Simulation summary

formula	symmetry	case	functional	remark	result
bimolecular gas-phase abstraction step H + SiCl4 → SiCl3 + HCl	-	-	transition-state theory with Eckart tunneling on ωB97M-V//ωB97X-D3(BJ)	-	log₁₀[k_∞(100 °C)/(cm³ molec⁻¹ s⁻¹)] -22.1; log₁₀[k_∞(200 °C)/(cm³ molec⁻¹ s⁻¹)] -19.5; log₁₀[k_∞(300 °C)/(cm³ molec⁻¹ s⁻¹)] -17.8; log₁₀[k_∞(400 °C)/(cm³ molec⁻¹ s⁻¹)] -16.6
Pd2Si	#189	site-exchange disorder, long-range order parameter S = 0.90, with 1 fully ordered and 0 fully disordered, static lattice, directionally averaged	r2SCAN + Kubo-Greenwood on PBEsol geometries	not checked against measurements; part may come from the host's own distortion; a cell changed shape, which a film might not allow	residual electrical resistivity 92.7 μΩ-cm
Al atom inserted into amorphous Hf41Si11N48	-	starting positions at the largest voids, after relaxation, mean over sites	r²SCAN	this method missed its lab check; a learned potential made the glass; single hops understate the barrier to diffusion	smallest single-jump activation barrier 1.18 eV; saddle-point energy of the lowest-barrier hop relative to bulk Al 1.77 eV
gaseous WClBr2	-	name: dibromochlorotungsten	r2SCAN-D4//ωB97X-D3(BJ)	not checked against measurements; a ground state's spin is unsure	ionization energy (adiabatic) 7.87 eV
CdTe	F-43m	in tension along [110], other stresses relaxed	r²SCAN	-	tensile stress (true) at 15% extension 4.28 GPa; tensile stress (true) at 17.5% extension 4.62 GPa; tensile stress (true) at 20% extension 4.83 GPa; tensile stress (true) at 22.5% extension 4.91 GPa; tensile stress (true) at 23.8% extension 4.93 GPa; tensile stress (true) at 25% extension 4.91 GPa
Cu	Fm-3m	Mo on Cu's site, 108-site supercell	r²SCAN	-	Mo magnetic moment 0.01 μB
amorphous InGaZnO4 quenched at 3 K/ps	-	Ga atom (bonded to 4 O and 1 H; to 4 O without the defect; 1.99 Å from the defect) at an O vacancy holding one H (charge -1; as H on metal; the missing O was bonded to 1 Ga and 3 Zn; nearest metals Zn at 2.0 Å, Ga at 2.0 Å, In at 2.1 Å, Zn at 2.8 Å and Ga at 2.9 Å)	HSE06 on r2SCAN geometries	such values missed their lab check; a learned potential made the glass; metals trap two of the electrons, and in HSE06 such forms are almost never as stable as charge +1	gallium-71 quadrupolar coupling C_Q 25.5 MHz
clean α-Al2O3(0001) surface	-	Cl atom (bonded to Ti, and to Al of the surface; Cl-Ti 2.66 Å, Cl-surface Al 2.21 Å; one of 2 alike) of intact adsorbed TiCl4, 0.73 nm⁻² coverage	HSE06 ΔSCF on r2SCAN+rVV10 geometries	not checked against measurements; partly dissociated, with a bond stretched by over 18%	Cl 2p3/2 XPS chemical shift referenced to the Cl atom bonded to Ti in the free TiCl4 molecule -1.86 eV
elementary step CH3C(O)CHCCHC* + * → CH2C(O)CHCCHC* + H* on Ru(0001)	-	-	optB88-vdW//rev-vdW-DF2	not checked against measurements	energy change of the surface reaction, each species adsorbed on its own -0.23 eV
gaseous Nb	-	name: niobium atom	ωB97M-V//ωB97X-D3(BJ)	not checked against measurements; an atom's spin-orbit lowering may be too small	electron affinity E(optimized neutral) − E(optimized anion) 0.70 eV
the gas-phase reaction La(OtBu)3 + NH3 → La(NH2)(OtBu)2 + tBuOH	-	-	ωB97M-V//PBE0-D3(BJ)	not checked against measurements	reaction enthalpy change, ΔH_rxn (298 K) 89.7 kJ mol⁻¹; Gibbs free energy of reaction at 298 K and 1 bar 75 kJ mol⁻¹; Gibbs free energy of reaction at 500 K and 1 bar 62 kJ mol⁻¹; Gibbs free energy of reaction at 700 K and 1 bar 49 kJ mol⁻¹
fluorinated monoclinic HfO2(-111), with 18.3 F per nm²	-	ligand transfer F* + SiCl4 → Cl* + SiFCl3, which hands Cl to a top Hf atom (originally bonded to 5 F and 3 O; already with 1 Cl in place of as many F), 1.31 nm² cell	ωB97M-V//r2SCAN+rVV10	not checked against measurements; the starting surface has a lower form; the surface is metastable, as it has a lower form	adsorption energy before reaction (negative if bound) -0.50 eV; ΔE_r from isolated reactants to desorbed products 1.25 eV; ΔE_rxn (separated reactants → adsorbed products, before desorption) 0.19 eV; reaction energy of the product desorption step 1.06 eV